At the LAK on r2SCAN geometries level, an O atom (bonded to 3 In; 1.77 Å from the defect) at interstitial H (charge -1; as a hydroxyl; nearest metals Ga at 2.4 Å, In at 2.5 Å, In at 2.8 Å, In at 3.2 Å and Zn at 3.3 Å) in amorphous InGaZnO4 (cooled at 3 K/ps) (remark: such values missed their lab check; a learned potential made the glass; it may ionize in a larger cell; metals trap two of the electrons, and in HSE06 such forms are almost never as stable as charge +1; includes a lasting rearrangement of the glass; the sign means little, as η is near 1) shows a quadrupole coupling C_Q of ¹⁷O of 3.96 MHz.

At the r²SCAN level, an O atom (bonded to 1 Ga and 2 Zn; 3.35 Å from the defect) at an O vacancy holding one H (charge -1; as H on metal; the missing O was bonded to 1 In, 1 Ga and 2 Zn; nearest metals Zn at 1.9 Å, Zn at 1.9 Å, In at 2.5 Å, Ga at 2.9 Å and In at 3.4 Å) in amorphous InGaZnO_x (In/Ga/Zn molar ratio 1/1/2) (remark: such values missed their lab check; a learned potential made the glass; it may ionize in a larger cell; metals trap two of the electrons, and in HSE06 such forms are almost never as stable as charge +1; includes a lasting rearrangement of the glass) shows a quadrupole coupling C_Q of ¹⁷O of -3.08 MHz and a field-gradient asymmetry η of 0.56.